Computed values

According to r2SCAN+D3(BJ), H2InBr5 (P1) has a hole mass (harmonic mean over directions) of 1.384 m_e.

According to vdW-DF, Sr6ZrO8 (Fm-3m) (remark: doubtful) has a hole mass (harmonic mean over directions) of 1.361 m_e.

At the r2SCAN meta-GGA level, AuK2Cs3Sb2 (R-3m, rhombohedral) shows a hole mass (harmonic mean over directions) of 0.988 m_e.

At the r2SCAN meta-GGA level, Zn2HfO4 (Pbam) shows a hole mass (harmonic mean over directions) of 1.464 m_e.